We ran r2SCAN+U on Mg3VO4 [Pm-3m] and found that its D_calc is 4.08 g/cc and its formation energy with respect to competing phases is 18 meV per atom.
When B2O3 (amorphous) is measured, the density is 1.85 g/cm³ (glass). When B2O3 (phase not stated) is measured, the cohesive energy is 6.467 eV per atom (heats of formation). When rhombohedral B2O3 [R-3c, rhombohedral] is calculated with DFT (r2SCAN), the D_calc is 2.27 g/cc, the formation energy with respect to competing phases is 38 meV per atom and the E_coh is 6.69 eV atom⁻¹.
When monoclinic FeTa3N6 [C2/m, monoclinic] is calculated with r2SCAN+rVV10, the D_calc is 9.25 g/cc, the formation energy with respect to competing phases is 48 meV per atom, the E_coh is 6.91 eV atom⁻¹ and the density of states at the Fermi energy is 0.10 per eV per atom.
We ran DFT (r2SCAN) on monoclinic BeMnSiO4(OH) [P21/c, monoclinic] and found that its D_calc is 3.40 g/cc, its formation energy with respect to competing phases is 25 meV per atom and its E_coh is 5.55 eV atom⁻¹.
When tetragonal Mn3MoN4 [P4/mmm, tetragonal] is calculated with DFT (r2SCAN), the D_calc is 6.31 g/cc, the formation energy with respect to competing phases is 253 meV per atom, the E_coh is 4.67 eV atom⁻¹ and the density of states at the Fermi energy is 0.33 per eV per atom.
When trigonal Th2COSe [P3m1, trigonal] is calculated with DFT (r2SCAN), the D_calc is 9.14 g/cc, the formation energy with respect to competing phases is 6 meV per atom and the E_coh is 7.16 eV atom⁻¹.
We ran DFT (r2SCAN) on Ca4Y2Mn3Al9 [C2/m] and found that its D_calc is 3.32 g/cc, its formation energy with respect to competing phases is 25 meV per atom, its E_coh is 3.61 eV atom⁻¹ and its density of states at the Fermi energy is 0.54 per eV per atom.
We ran r2SCAN+rVV10 on monoclinic LaBiSbO6 [C2/c, monoclinic] and found that its D_calc is 7.77 g/cc, its formation energy with respect to competing phases is 40 meV per atom and its E_coh is 5.08 eV atom⁻¹.